orthorhombic CoPd(041) in Cmcm
functional: r²SCAN
surface energy: 1.77 J/m²

Ag2SeO3 in P21/c, (100) surface
functional: r²SCAN+rVV10
surface energy: 0.49 J/m²

cubic RbAgF₃(210) in Pm-3m
functional: r²SCAN
surface energy: 0.47 J/m²

L1₁-ordered PtCu(02-21)
functional: r²SCAN
surface energy: 1.95 J/m²

orthorhombic Al₂VO₄(110) in Imma
functional: r²SCAN
remark: may be polar
surface energy: 1.60 J/m²

monoclinic FePd₆Au(001) in C2/m
functional: r²SCAN
surface energy: 1.64 J/m²

orthorhombic tetraboron carbide (B₄C) in Cmc2₁, (100) surface
functional: r²SCAN
remark: may be polar
surface energy: 3.55 J/m²

hexagonal Fe₇B₃(10-10) in P6₃mc
functional: GGA-PBEsol
surface energy: 2.95 J/m²

RbF in Pm-3m, (211) surface
functional: r²SCAN
surface energy: 0.30 J/m²

rhombohedral Ag₂Th₂N₂TeSe(10-17) in R3m
functional: r²SCAN
remark: may be polar
surface energy: 0.59 J/m²

Hg3Cd4Te6I2 in Cm, (110) surface
functional: r²SCAN+rVV10
surface energy: 0.27 J/m²

hexagonal CoPd₃Ge₂(20-21) in P-62m
functional: r²SCAN
surface energy: 1.46 J/m²

Cd3Cr9TeS15 in Pm, (110) surface
functional: r²SCAN
surface energy: 0.71 J/m²

monoclinic phosphorus(V) nitride (P₃N₅) in P2₁/c, (10-1) surface
functional: GGA-PBEsol
surface energy: 0.77 J/m²

spinel magnesium thioaluminate(311)
functional: r²SCAN
surface energy: 0.70 J/m²

perovskite CaCoH₃(111)
functional: r²SCAN
surface energy: 1.46 J/m²